| compound | space group | system | theory | remark | substitution energy E_sub [eV] |
|---|---|---|---|---|---|
| ZrY2CaO6 | R3 | Cd_{Y} defect (site 2 of 2), 1/8 substitution | DFT (PBEsol) | - | 8.19 |
| Al8Mo2Ti | Cm | Zr_{Ti} defect, 1/5 substitution | PET-MAD-S 1.6 (machine-learned potential) | - | 0.13 |
| HfRb4Te4 | I-42m | S_{Te} defect, 1/16 substitution | r²SCAN+rVV10 | doubtful: it includes the strain energy of another functional's geometry | -0.85 |
| PtTaSe2Te2 | P-3m1 | As_{Se} defect, 1/8 substitution | r²SCAN+rVV10 | - | 0.40 |
| In7As2Sb5 | C2/m | Ge_{As} defect, 1/6 substitution | PET-OMAD-S (machine-learned potential) | doubtful | 0.56 |
| GaMo6Si | Pm-3 | Al_{Si} defect, 1/4 substitution | HSE06 hybrid DFT | - | 0.40 |
| Co4ScSb2 | P42/mnm | Lu_{Sc} defect, 1/4 substitution | SevenNet-l3i5 (machine-learned potential) | - | 0.02 |
| AgAu2RhMg4 | R-3m | Sn_{Mg} defect (next to 3 Ag, 4 Au, 6 Mg and 1 Rh), 1/16 substitution | DFT (PBEsol) | doubtful | 0.46 |
| WC-type NbN | P-6m2 | Ru_{Nb} defect, 1/18 substitution | HSE06 hybrid DFT | - | 3.94 |
| AgAlO2 | Pna21 | P substituting for O (3-fold site), 1 in 16 | r2SCAN meta-GGA | - | 5.03 |
| AuPtCa2 | P4/mmm | Cu_{Au} defect, 1/8 substitution | HSE06 hybrid DFT | - | 1.28 |
| MoWTaP3 | P-6m2 | Zr_{Ta} defect (site 1 of 2), 1/6 substitution | rev-vdW-DF2 | doubtful: it includes the strain energy of another functional's geometry | -0.74 |
| Cu2AgPS4 | Pmn21 | Ti_{P} defect, 1/4 substitution | DFT (PBEsol) | - | -2.18 |
| CsCl-type AlIr | - | Li_{Al} defect, 1/16 substitution | r²SCAN+rVV10 | - | 0.05 |
| AlZnMg6 | P-6m2 | Hg_{Al} defect, 1/6 substitution | HSE06 hybrid DFT | doubtful: it includes the strain energy of another functional's geometry | -0.74 |
| VTi2WC4 | P-1 | Zr_{W} defect, 1/4 substitution | HSE06 hybrid DFT | doubtful: it includes the strain energy of another functional's geometry | -1.07 |
| Ti2AlC MAX phase | P63/mmc | Mo substituting for Ti, 1 in 16 | DFT (PBEsol) | - | 0.57 |
| Sr3CaSe4 | Pm-3m | Ag substituting for Sr, 1 in 12 | DFT-LDA | doubtful: it includes the strain energy of another functional's geometry | 5.53 |
| pyrochlore Sn2Lu2O7 | - | Cd_{Lu} defect, 1/8 substitution | MACE-MPA-0 (machine-learned potential) | - | 7.16 |
| BaH5O3Br | P4/nmm | Cl_{O} defect (1-fold site), 1/12 substitution | PBEsol+D3 | doubtful: it includes the strain energy of another functional's geometry | 4.11 |
| Hf5Co2Au | I4/mcm | Ga substituting for Au, 1 in 4 | vdW-DF-cx | doubtful: it includes the strain energy of another functional's geometry | 0.26 |
| Mo3Ta | P4/nmm | W_{Ta} defect, 1/8 substitution | r2SCAN meta-GGA | - | 0.56 |
| Ru3Cu8 | C2/m | Ag substituting for Ru (next to 11 Cu and 1 Ru), 1 in 9 | optPBE-vdW | doubtful: it includes the strain energy of another functional's geometry | -0.37 |
| Al5Mo | R-3c | Au_{Mo} defect, 1/8 substitution | r2SCAN meta-GGA | - | 2.23 |
| Al4Ga3P6As | Cm | In_{Ga} defect (site 1 of 3), 1/9 substitution | r2SCAN meta-GGA | - | 0.38 |
| Pt4PdNi3Ge8 | Cm | Co substituting for Ni (site 3 of 3), 1 in 6 | r²SCAN+rVV10 | doubtful: it includes the strain energy of another functional's geometry | 0.16 |
| ZrHf3S7Se | P3m1 | I_{S} defect (site 1 of 7), 1/28 substitution | vdW-DF | doubtful: it includes the strain energy of another functional's geometry | 0.91 |
| SnIn2S | I-42d | As_{Sn} defect, 1/8 substitution | DFT (PBEsol) | - | -0.14 |
| Cu3P2O8 | R3 | Sb substituting for P (site 2 of 2), 1 in 4 | PET-OMat-S+D3(BJ) (machine-learned potential) | not the ground state | 3.61 |
| stannite HgCu2GeS4 | I-42m | Ca_{Hg} defect, 1/4 substitution | WC | doubtful: it includes the strain energy of another functional's geometry | -3.28 |
| Ga2RhLi | Fm-3m | Ir_{Rh} defect, 1/8 substitution | r2SCAN meta-GGA | - | 0.18 |
| WTi2 | P-3m1 | Nb_{Ti} defect, 1/36 substitution | TM | doubtful: it includes the strain energy of another functional's geometry | -0.12 |